{"compound": "gaseous NiOF", "system": "name: fluorooxonickel", "method": "PBE0-D3(BJ)//ωB97X-D3(BJ)", "remark": "not checked against measurements; the double hybrid and the other functionals disagree", "ionisation energy (vertical) [eV]": 11.87}
{"compound": "gaseous RhCp2", "system": "name: bis(cyclopentadienyl)rhodium", "method": "r2SCAN-D4//ωB97X-D3(BJ)", "remark": "not checked against measurements", "ionisation energy (vertical) [eV]": 4.89, "adiabatic ionization energy [eV]": 4.77, "electron affinity E(optimized neutral) − E(optimized anion) [eV]": 0.24, "vertical electron detachment energy of the anion [eV]": 0.75}
{"compound": "gaseous SbMe2(iPr)", "system": "name: isopropyldimethylantimony", "method": "ωB97M-V//ωB97X-D3(BJ)", "remark": "not checked against measurements", "ionisation energy (vertical) [eV]": 8.15, "adiabatic ionization energy [eV]": 7.66}
{"compound": "gaseous InBr3(py)", "system": "name: tribromo(pyridine)indium", "method": "r2SCAN-D4//ωB97X-D3(BJ)", "remark": "not checked against measurements", "ionisation energy (vertical) [eV]": 9.13, "adiabatic ionization energy [eV]": 8.85, "vertical electron affinity (VEA) [eV]": 0.94, "electron affinity E(optimized neutral) − E(optimized anion) [eV]": 1.45, "vertical electron detachment energy of the anion [eV]": 1.75}
{"compound": "gaseous BCl3(NCMe)", "system": "name: (acetonitrile)trichloroboron", "method": "r2SCAN-D4//ωB97X-D3(BJ)", "remark": "not checked against measurements", "ionisation energy (vertical) [eV]": 9.46, "adiabatic ionization energy [eV]": 9.31, "electron affinity E(optimized neutral) − E(optimized anion) [eV]": 1.46, "vertical electron detachment energy of the anion [eV]": 3.11}
{"compound": "gaseous OsO", "system": "name: osmium monoxide", "method": "PBE0-D3(BJ)//ωB97X-D3(BJ)", "remark": "a ground state's spin is unsure; lacks the spin-orbit correction", "ionisation energy (vertical) [eV]": 9.11}
{"compound": "gaseous Ta(OEt)2", "system": "name: diethoxotantalum", "method": "B2GP-PLYP-D3(BJ)//ωB97X-D3(BJ)", "remark": "not checked against measurements; a ground state's spin is unsure", "ionisation energy (vertical) [eV]": 6.62, "adiabatic ionization energy [eV]": 6.45}
{"compound": "gaseous MoCl5(SMe)", "system": "name: pentachloro(methanethiolato)molybdenum", "method": "ωB97M-V//ωB97X-D3(BJ)", "remark": "not checked against measurements; far from the other functionals; spin-contaminated", "ionisation energy (vertical) [eV]": 9.18, "vertical electron detachment energy of the anion [eV]": 4.90}
{"compound": "gaseous TiCp2Me", "system": "name: bis(cyclopentadienyl)(methyl)titanium", "method": "ωB97M-V//ωB97X-D3(BJ)", "remark": "not checked against measurements", "ionisation energy (vertical) [eV]": 6.41, "adiabatic ionization energy [eV]": 6.38, "vertical electron affinity (VEA) [eV]": 0.11, "electron affinity E(optimized neutral) − E(optimized anion) [eV]": 0.37, "vertical electron detachment energy of the anion [eV]": 0.39}
{"compound": "gaseous Ni(CO)3(thf)", "system": "name: tricarbonyl(tetrahydrofuran)nickel", "method": "B2GP-PLYP-D3(BJ)//ωB97X-D3(BJ)", "remark": "not checked against measurements; the double hybrid and the other functionals disagree", "ionisation energy (vertical) [eV]": 9.35, "adiabatic ionization energy [eV]": 8.72}
{"compound": "gaseous GaF3(OMe2)", "system": "name: (dimethyl ether)trifluorogallium", "method": "B2GP-PLYP-D3(BJ)//ωB97X-D3(BJ)", "remark": "not checked against measurements", "ionisation energy (vertical) [eV]": 12.41, "adiabatic ionisation energy (cation relaxes to weakly associated fragments) [eV]": 10.82, "adiabatic EA with the anion optimized to a complex of weakly interacting fragments [eV]": 0.74, "VDE of the anion (dissociated into weakly bound fragments) [eV]": 3.49}
{"compound": "gaseous InH2Br", "system": "name: bromodihydridoindium", "method": "PBE0-D3(BJ)//ωB97X-D3(BJ)", "remark": "not checked against measurements", "ionisation energy (vertical) [eV]": 9.99, "adiabatic ionization energy [eV]": 9.70, "vertical electron affinity (VEA) [eV]": 0.53, "electron affinity E(optimized neutral) − E(optimized anion) [eV]": 1.14, "vertical electron detachment energy of the anion [eV]": 1.98}